Calculated properties

## trigonal Cd1 H2 Sn1 Sr1 in P3m1
PBEsol results
remark: doubtful
Voigt–Reuss–Hill shear modulus: 28.79 GPa
modulus of elasticity (Hill average): 70.16 GPa
elastic stiffness constant C11: 101.3 GPa
elastic stiffness constant C12: 36.93 GPa
elastic stiffness constant C13: 20.17 GPa
elastic stiffness constant C33: 48.20 GPa

## hexagonal Ir1 Ru1 in P-6m2
PBEsol results
mean atomic volume: 13.7 Å^3/atom

## monoclinic Co1 Pt3 Si4 in P21/m
PBEsol results
formation enthalpy: -0.73 eV/atom

## rhombohedral C3 N1 Ti4 in R-3m
PBEsol results
density of states N(E) averaged over approximately E_F ± 0.4 eV: 0.218 states/eV per atom

## cubic molybdenum (Mo) in Im-3m, (001) surface plane, 7.9 Å thick
PBE results
average nearest-neighbor distance ⟨d_NN⟩: 2.655 angstrom
vertical distance between the film's topmost and bottommost nuclei: 6.000 angstrom
min. internuclear distance: 2.630 angstrom

## rhombohedral C5 Ti8 in R-3m, N-for-C substitution (site 2 of 3), 1/10 substitution
r2SCAN results
lattice parameter a: 6.100 angstrom
unit-cell edge length c: 14.85 angstrom
average distance from the dopant site to its 6 nearest neighbors: 2.146 angstrom
ΔV/V (per-atom volumes): -0.734 %

## hexagonal Pb1 S2 Ta1 in P63/mmc, (11-20) surface plane, 8.2 Å thick
LDA results
E_vac − E_F: 4.22 eV

## Ta2NbN3 in P-62m
PBEsol results
density of states N(E) averaged over approximately E_F ± 0.2 eV: 0.126 states/eV per atom

## orthorhombic Co1 P1 W1 in Pnma, (010) surface plane, 5.6 Å thick
PBE results
γ_surf: 2.44 J/m²

## CsCl-type HfCo, (110) surface plane, 11.1 Å thick
PBEsol results
remark: doubtful
net magnetic moment μ: 0.00 Bohr magnetons per atom

## M'-lutetium orthotantalate, (010) surface plane, 5.4 Å thick
PBEsol results
IP: 7.77 eV

## cubic Mg4 Na1 Sc1 in F-43m, neutral Sc antisite on the Na site, 24-atom supercell, elemental reference states
PBE results
remark: doubtful: it includes the strain energy of another functional's geometry
ΔE_f: -0.79 eV

## trigonal Al1 Ga1 In2 N4 in P3m1
HSE06@PBE results
theoretical E_g^dir: 1.546 eV

## InGaAlN3 in Cm
PBEsol results
mean In–neighbor distance (4 nearest neighbors): 2.103 angstrom

## pyrite-type copper diselenide
PBEsol results
lattice parameter a: 6.055 angstrom
ρ_calc: 6.627 g/cm^3
average nearest-neighbor distance ⟨d_NN⟩: 2.418 angstrom
min. internuclear distance: 2.359 angstrom
experimental value: a = 6.123 Å (pyrite, synthesized under high pressure)

## In in Im-3m, (110) surface, 10.5 Å film
PW91 results
remark: doubtful: it includes the strain energy of another functional's geometry
γ_surf: 0.25 J/m²
experimental value: In (phase not stated): mean surface energy 0.674 J/m² (high temperature, printed temperature unit doubtful)

## tetragonal indium(II) telluride (InTe) in I4/mcm, (101) surface plane, 5.4 Å thick
PBEsol results
average nearest-neighbor distance ⟨d_NN⟩: 2.875 angstrom
vertical distance between the film's topmost and bottommost nuclei: 3.520 angstrom
min. internuclear distance: 2.789 angstrom

## YSc3In2P2N4 in C2/m
MACE-MPA-0 (machine-learned potential) results
mean atomic volume: 15.1 Å^3/atom

## hexagonal gallium monophosphide, (10-10) surface plane, 10.0 Å thick
PBEsol results
average nearest-neighbor distance ⟨d_NN⟩: 2.311 angstrom
vertical distance between the film's topmost and bottommost nuclei: 8.181 angstrom
min. internuclear distance: 2.249 angstrom

## Mn2CoNi in P4/mmm, (110) surface, 8.1 Å film
PBEsol results
average nearest-neighbor distance ⟨d_NN⟩: 2.389 angstrom
vertical distance between the film's topmost and bottommost nuclei: 6.111 angstrom
min. internuclear distance: 2.312 angstrom

## tetragonal C1 Te2 Ti2 in I4/mmm, sheet, layer count 1
LDA results
E_vac − E_F: 4.79 eV

## Al1 Ga1 In4 Se6, sheet
HSE06@PBE results
remark: doubtful
IP: 6.42 eV

## wurtzite ZnSe in P63mc, neutral C interstitial, 36-atom cell
PBE+D3 results
theoretical widest gap in the density of states around E_F: 0.641 eV
theoretical occupied-unoccupied gap: 0.157 eV
experimental value: undoped ZnSe (wurtzite, P63mc): band gap 2.83 eV

## orthorhombic O4 Si1 Sn1 in C2221
PBEsol results
mean atomic volume: 16.2 Å^3/atom